Computed values

Crystal  Symmetry  System  Theory  Result
B-Nb2O5  -  yttrium replacing niobium (Y_{Nb}), 25% Y  DFT-r2SCAN  unit-cell parameter a 13.23 angstrom; unit-cell edge length b 5.035 angstrom; unit-cell edge length c 5.780 angstrom; ⟨d⟩ from the doped site to its 6 NNs 2.250 angstrom; relative change in volume per atom 9.835 %
AlGa3Hf8N4  R-3m  -  PET-OMat-S (machine-learned potential)  Hill-averaged shear modulus GH 76.51 GPa; Hill-averaged Young's modulus 195.9 GPa; C11 267.3 GPa; C12 80.73 GPa; C13 95.36 GPa; C33 258.0 GPa
Ca3Cu4Si2  C2/m  neutral silicon interstitial (Si_{i}), 27-atom cell  DFT-PBEsol  average DOS within approximately ±0.4 eV of the Fermi level 0.404 states/eV per atom
Au6Ba2GaZn  R-3m  silicon replacing gallium (Si_{Ga}), 1 in 4  DFT-r2SCAN  average DOS within approximately ±0.4 eV of the Fermi level 0.399 states/eV per atom